Computed values

According to RPBE on rescaled r2SCAN geometries, cleavage fracture on a (100) plane decorated with P_N substitutional defects in titanium(III) nitride (TiN) (Fm-3m) (2.79 P per nm² or 1 per 4 primitive cells of the plane, neutral cell, cut between atomic planes 2.12 Å apart, with Ti and N outermost on both sides) (remark: not checked against measurements) has a change in the relaxed work of separation per P atom (its segregation energy from the crystal to the new surface, negative if it embrittles) of -3.28 eV, a relative change in the relaxed work of separation (from the pure crystal's) of -70.5 % and a relaxed work of separation (both faces together) of 0.604 J/m². According to RPBE on rescaled r2SCAN geometries, cleavage fracture on a (111) plane decorated with P_Si substitutional defects in cobalt disilicide (CoSi2) (Fm-3m) (fluorite-type structure, 2.05 P per nm² or 1 per 4 primitive cells of the plane, neutral cell, cut between atomic planes 1.53 Å apart, with Si outermost on both sides) (remark: not checked against measurements) has a change in the relaxed work of separation per P atom (its segregation energy from the crystal to the new surface, negative if it embrittles) of -0.81 eV, a relative change in the relaxed work of separation (from the pure crystal's) of -9.9 % and a relaxed work of separation (both faces together) of 2.37 J/m².